Calculated properties

We ran vdW-DF-cx on neutral antisite Ti on the vanadium sublattice in TiVGe4 [F222, #22] (relative to the pure elements, supercell of 36 atoms) (remark: doubtful: it includes the strain energy of another functional's geometry) and found that its E_f is -1.0 eV. When a neutral interstitial F atom in ZnTe [F-43m, #216] (relative to the pure elements, supercell of 32 atoms) is calculated with SevenNet-l3i5 (machine-learned potential), the E_f is -1.8 eV. We ran PET-OMAD-S (machine-learned potential) on a neutral N monovacancy (next to 4 Ga) in Ga3AlN2P2 [P3m1, #156] (relative to the pure elements, supercell of 32 atoms) and found that its E_f is 2.1 eV. We ran PBEsol on the neutral In self-interstitial in zinc-blende InN (In-rich case, periodic cell with 32 atoms) and found that its E_f is 6.1 eV. When neutral antisite Al on the As sublattice (next to 3 Al and 1 In) in In2Al3P2As3 [Cm, #8] (relative to the pure elements, supercell of 30 atoms) is calculated with PET-OMat-S (machine-learned potential), the E_f is 3.1 eV. We ran PBE on a neutral O monovacancy (next to 4 Mg) in CdMg2O3 [I-4m2, #119] (relative to the pure elements, supercell of 30 atoms) and found that its E_f is 5.7 eV. We ran r2SCAN on a neutral Cu monovacancy (next to 8 Al) in IrCu5Al6 [Pmmm, #47] (relative to the pure elements, supercell of 24 atoms) and found that its E_f is 0.1 eV. We ran PBEsol on a neutral Si monovacancy (site 5 of 6) in Si2CGe [P3m1, #156] (relative to the pure elements, supercell of 36 atoms) (remark: doubtful) and found that its E_f is -1.1 eV. We ran PBE on a neutral F vacancy (2-fold site) in TlAlF4 [I4/mcm] (24-atom cell, from the pure elements) and found that its E_f is 6.6 eV. When a neutral Be vacancy in BeHgZn2Te4 [Pm] (32-atom cell, from the pure elements) is calculated with PBEsol, the E_f is 1.5 eV. When a neutral O vacancy (site 2 of 4) in NaLiI6O16 [P-4] (24-atom cell, from the pure elements) is calculated with r2SCAN (remark: doubtful: it includes the strain energy of another functional's geometry), the E_f is 1.7 eV. We ran rSCAN on a neutral Si monovacancy (next to 3 Ge and 1 Si) in GeSi3 [P3m1, #156] (Ge-rich case, periodic cell with 36 atoms) (remark: doubtful: it includes the strain energy of another functional's geometry) and found that its E_f is 2.8 eV.